First-principles data

## K2TlCeS4 (potassium thallium cerium sulfide) (P2/m)
r²SCAN+rVV10 results
saturation magnetisation μ_0M_s: 0.039 T
P(E_F): 77 %

## intermetallic Ti2CrAu (P4/mmm)
r2SCAN results
saturation magnetisation μ_0M_s: 0.019 T
P(E_F): -40 %

## Rb2NaTiF6 (rubidium sodium titanium fluoride) (Immm)
r²SCAN+U results
saturation magnetisation μ_0M_s: 0.076 T

## CoSi(BO3)2 (R-3)
r²SCAN+U results
saturation magnetisation μ_0M_s: 0.42 T

## Co2AsTe (P-6m2)
r2SCAN results
saturation magnetisation μ_0M_s: 0.44 T
P(E_F): -33 %

## KNaNbBr6 (potassium sodium niobium bromide) (P-31c)
r²SCAN+rVV10 results
saturation magnetisation μ_0M_s: 0.039 T

## AcScNpO6 (actinium scandium neptunium oxide) (P-31c)
r²SCAN+U results
saturation magnetisation μ_0M_s: 0.082 T

## Eu(HF2)2 (Fddd)
r2SCAN results
saturation magnetisation μ_0M_s: 0.94 T

## La2CrPd3As4 (lanthanum chromium palladium arsenide) (P-4m2)
r2SCAN results
saturation magnetisation μ_0M_s: 0.23 T
P(E_F): 15 %

## TlEuW2O8 (C2/c)
r2SCAN results
saturation magnetisation μ_0M_s: 0.43 T

## La2Rh4IrSb3 (lanthanum rhodium iridium antimonide) (P-4m2)
r2SCAN results
saturation magnetisation μ_0M_s: 0.039 T
P(E_F): 2 %

## Ti4Co2Ge5 (titanium cobalt germanide) (Ibam)
r2SCAN results
saturation magnetisation μ_0M_s: 0.094 T
P(E_F): 8 %

## BaCu(SeO3)2 (Pmn2_1)
r²SCAN+U results
saturation magnetisation μ_0M_s: 0.074 T

## Rb4Sc3USe8 (rubidium scandium uranium selenide) (R-3m)
r²SCAN+rVV10 results
saturation magnetisation μ_0M_s: 0.077 T
P(E_F): 91 %

## Mn2Co4Zn3 (P-3m1)
r2SCAN results
saturation magnetisation μ_0M_s: 1.29 T
P(E_F): -50 %

## Ni3VTe2Se2 (Cmm2)
r2SCAN results
saturation magnetisation μ_0M_s: 0.18 T
P(E_F): -26 %

## Ti3Co2Ag (P4/mmm)
r2SCAN results
saturation magnetisation μ_0M_s: 0.38 T
P(E_F): 50 %

## intermetallic SrFePdAl5 (Imm2)
r2SCAN results
saturation magnetisation μ_0M_s: 0.17 T
P(E_F): -24 %

## SrNiRuO6 (strontium nickel ruthenium oxide) (C2)
r²SCAN+U results
saturation magnetisation μ_0M_s: 0.20 T

## schneiderhöhnite (Fe4As5O13)
r²SCAN+U results
saturation magnetisation μ_0M_s: 0.15 T

## NaCu3VS4 (sodium copper vanadium sulfide) (P-43m)
r2SCAN results
saturation magnetisation μ_0M_s: 0.067 T
P(E_F): 100 %

## Y3FeO6 (yttrium iron oxide) (Cmc2_1)
r²SCAN+U results
saturation magnetisation μ_0M_s: 0.44 T

## CrTiTe4 (C2/m)
r²SCAN+rVV10 results
saturation magnetisation μ_0M_s: 0.19 T
P(E_F): 34 %

## NpFe4P12 (Im-3)
r2SCAN results
saturation magnetisation μ_0M_s: 0.15 T
lab value: saturation moment per atom 0.0794 μB (filled skutterudite, single crystal, along [100], 5 K, easy axis, below 1 T)